DFT results

LaPdIn2 [Fm-3m] by PET-OMAD-S (machine-learned potential) (remark: doubtful: the cell and its end members may not have kept one structure) → E_mix (ref. PdIn and LaIn, both Pm-3m) 37.91 meV per atom